First-principles data

With HSE, we obtain for a fluorine interstitial in fluorite calcium difluoride (total spin moment of 0 μB in the +1 charge state and 1 μB in the 0 charge state) (remark: the spin is unsure; may be a broken-symmetry spin state; such values missed their lab check) a lattice relaxation energy in charge state +1, starting from the relaxed structure of charge state 0 of 1.50 eV and a lattice relaxation energy in charge state 0, starting from the relaxed structure of charge state +1 of 2.78 eV. Calculations on wurtzite Al0.75Sc0.25N with Si on 6.25% of the cation sites and compensating vacancies on 2.08% of the cation sites ((0001) film at +1% biaxial strain, one quasi-random Al32Sc12Si3N48 cell, uniform polarization reversal through the layered hexagonal structure) with r²SCAN+rVV10 yield a volume per cation site at the transition state of 20.24 Å³, a lattice parameter ratio c/a of the transition-state structure of 1.369 and a theoretical VBM–CBM gap (at the transition state) of 2.22 eV. With r²SCAN+rVV10, we obtain for the band of the rock of CH3 bonded to Si (mixed with the antisymmetric Si-C stretch of CH3 bonded to Si; the 3rd highest in wavenumber of 3 such; 2 modes per cell) at the reacting site before the step O-SiMe3* + Si2Cl6 → O-Si(SiCl3)Cl2* + SiMe3Cl (earlier: SiMe3(NMe2) binds at O-H and loses NMe2 as HNMe2; SiCl3 = trichlorosilyl) on (101)-oriented alpha-cristobalite SiO2 with 4.9 Q3 Si-OH surface sites per nm² (cell area 1.6 nm²) (remark: not checked against measurements; less sure, as it couples to atoms that were held) an I_IR per cell (E ⊥ surface) of 0.1 km/mol. Calculations on out-diffusion of H toward the ferromagnetic Ni(111) surface (H coverage 14.7 atoms/nm² (7 per cell), most weakly bound atom moving from its most stable subsurface site (depth ≤ 2.15 Å) to its most stable surface site, the rest staying adsorbed) with BEEF-vdW on rescaled rev-vdW-DF2 geometries (remark: not checked against measurements; the saddle leads to a state with another adatom moved) yield an effective barrier for the overall process, ZPE not included of 0.17 eV. Calculations on adsorbed CHCCHCCHC on Rh(100) with r²SCAN+rVV10//rev-vdW-DF2 (remark: the same calculation in rev-vdW-DF2 missed its lab check) yield a ΔE_form (ref. CH4(g) and H2(g)) of 6.08 eV. With RPBE, we obtain for an isolated Ag adatom on 2 ML of pseudomorphic Ag on Ru(0001) (remark: the same calculation in r2SCAN+rVV10 missed its lab check on metal adatoms; a lower site may have been missed; the adatom is metastable, as it's lower once it enters or rearranges the surface; the added element's arrangement is assumed) a ΔE_ads from the free atom (negative = exothermic) of -2.379 eV. Calculations on one N2 molecule in glassy LaAlO3 (single-cell bottleneck, center-to-nearest-atom distance 1.44 Å in the pristine glass, closest approach 2.56 Å between N and O) with r²SCAN+rVV10 (remark: not checked against measurements; a learned potential made the glass; bonds of the glass change; what the saddle joins is unconfirmed; the barrier is only a lower bound for its path; a lower path may be missing; the top is approximate, as no saddle converged) yield a percolation barrier for permeation through the glass, measured from the free gas of 2.78 eV and a zero-point energy correction to the permeation barrier of 0.05 eV. Calculations on a pair made of carbon-site fluorine and carbon-site nitrogen in 4H-carborundum (4H polytype, charge -1, C1 symmetry, atom: the defect's N, with 3 Si as neighbours) with r²SCAN yield a largest wavenumber from the one-atom partial Hessian (rest of the lattice frozen) of 822 1/cm, a single-atom vibrational frequency along the axis of intermediate stiffness with all other atoms frozen of 711 1/cm and a ν̃_E (softest axis, all other atoms fixed) of 504 1/cm. Calculations on an Al atom (bonded to O and 2 C, and to O of the surface) of intact adsorbed AlMe2(OiPr) on β-Si3N4(0001) with 6.0 OH and 6.0 NH per nm² (coverage 0.67 per nm²) with r²SCAN ΔSCF on r²SCAN+rVV10 geometries (remark: not checked against measurements; the surface is metastable, as it has a lower form) yield an Al 2p3/2 core-level binding energy shift ΔE_B referenced to Al bonded to O and 2 C in the free Al(CH3)2(OiPr) molecule of -0.86 eV, an initial-state part of the Al 2p3/2 shift (relative to Al bonded to O and 2 C in gaseous AlMe2(OiPr)) of 0.16 eV and an Al 2p3/2 CLS, final-state (screening) term, relative to Al bonded to O and 2 C in gaseous AlMe2(OiPr) of -1.02 eV. Calculations on La/H co-substituted polar orthorhombic Hf0.5Zr0.5O2, La at 6.25% of the cation sublattice and H at 3.12% of the anion sublattice (fully relaxed, one Hf15Zr15La2O62H2 SQS, lowest unconstrained polarization switching pathway found for 32 f.u.) with DFT-LDA (remark: not checked against measurements) yield a polarization reversal barrier of 38.8 meV per formula unit. Calculations on the reaction of BBr2Cl with HCl to form BBrCl2 and HBr in the gas phase with ωB97X-D3(BJ) yield a new B–Cl bond length in the first product of 1.74 Å, a Mayer bond order between the newly bonded B and Cl atoms in the first product of 1.34, a Hirshfeld charge q(B) in the first product of 0.14 e, a H-Br distance (new bond, second product) of 1.42 Å and a MBO of the newly formed H–Br bond in product 2 of 0.99. With r²SCAN, we obtain for InGaZnO4 (R3m) with Nb on 4% of the Ga sites (4.9×10²⁰ cm⁻³) (crystal with Ga and Zn in separate layers, periodic array of neutral dopants, at the undoped r2SCAN lattice, site symmetry m, no spin-orbit coupling) (remark: not checked against measurements) a number of free electrons per dopant atom of 2.